DFT results

At the HSE06+D3(BJ) level, ordered HfSe0.25S0.25Te1.5 in P3m1, No. 156 (remark: doubtful: it includes the strain energy of another functional's geometry) shows a mixing energy relative to Hf2SeTe3 and Hf2STe3 in the P-3m1 structure of -0.737 meV per atom.